Simulation summary

CsMgF₃ (Pm-3m), +1.6% (001) biaxial strain by GGA-PBEsol → calculated energy gap 6.7 eV
TiWNi₂Si₄ (P2/m) by GGA-PBEsol (remark: doubtful: it includes the strain energy of another functional's geometry) → ΔEf -0.4 eV per atom
CuAu-ordered Ga₀.₅Al₀.₅N by PET-OMat-S (machine-learned potential) → bulk modulus B0 180 GPa
EuNd₂FeGe₂ (Pnma) by PBE+U → ΔEf -0.5 eV per atom